DFT results

When the silicon dangling-bond defect with one germanium, one oxygen and one silicon neighbor close to the interface of SiO2 on Si0.5Ge0.5(001) strained to the silicon lattice constant (0.7 Å into the Si0.5Ge0.5 from interface 2, total charge -1, reaction: Si-H → bare Si + H in a nearby bond) is calculated with HSE (remark: one path at one site in one model; more than one step, with one saddle converged; this method missed its lab check), the energy of the transition state relative to the neutral passivated site alone and an electron at the conduction edge of Si0.5Ge0.5 is 3.01 eV.